1. CaHfSe₃ in P-1, triclinic: r²SCAN (remark: without LO-TO splitting) ω_max(Γ) 224 1/cm
2. BeHg₂MgTe₄ in I-4, tetragonal: HSE cell volume per atom 31.1 Å³/atom
3. CuPd3 in I4/mmm: HSE lowest optical-branch frequency at the BZ center (negative for an imaginary mode) 131.8 1/cm
4. InGa₆P₅As₂ in R3m, rhombohedral: r²SCAN formation enthalpy -0.46 eV per atom
5. KAgAu2Se2 in C2/m: HSE computed E_g^dir 2.490 eV
6. MgAl₂O₄ spinel, -1.5% uniaxial deformation along [111]: GGA-PBEsol total energy per atom referenced to zero strain 2.448 meV/atom, uniaxial stress (tension positive) -5.210 GPa
7. cuprite (Cu₂O), +1.5% uniaxial deformation along [110]: r²SCAN computed E_g^dir 0.779 eV [experiment: unstrained Cu2O (cuprite, Pn-3m): band gap = 2.2 eV]
8. YSc₃Al₄Pb₄ in Cm, monoclinic: r²SCAN crystal density 6.977 g/cc, mean nearest-neighbor separation 2.950 angstrom, a-axis length 8.314 angstrom, lattice parameter b 11.88 angstrom, c 5.962 angstrom, conventional unit cell angle β 110.4 degrees